DFT results

We ran PET-OMAD-S (machine-learned potential) on NbScTe₂ [P3̄m1] and found that its shear modulus (VRH average) is 57.30 GPa, its E_Hill is 142.6 GPa, its elastic stiffness constant C11 is 129.9 GPa, its elastic stiffness constant C12 is 48.91 GPa, its elastic stiffness constant C13 is 83.24 GPa and its elastic stiffness constant C33 is 180.0 GPa.

We ran Stillinger-Weber (force field) on HgZnSe2 [P3m1] and found that its shear modulus (VRH average) is 23.07 GPa, its E_Hill is 61.27 GPa, its elastic stiffness constant C11 is 100.4 GPa, its elastic stiffness constant C12 is 46.52 GPa, its elastic stiffness constant C13 is 38.73 GPa and its elastic stiffness constant C33 is 87.42 GPa.

We ran SevenNet-l3i5 (machine-learned potential) on CuSbTi [P6₃/mmc] and found that its shear modulus (VRH average) is 31.14 GPa, its E_Hill is 86.66 GPa, its elastic stiffness constant C11 is 190.8 GPa, its elastic stiffness constant C12 is 151.4 GPa, its elastic stiffness constant C13 is 99.84 GPa and its elastic stiffness constant C33 is 149.9 GPa.

We ran PET-OMat-S (machine-learned potential) on Fe₃Ni₂Pt [C2/m] and found that its shear modulus (VRH average) is 86.40 GPa and its E_Hill is 221.5 GPa.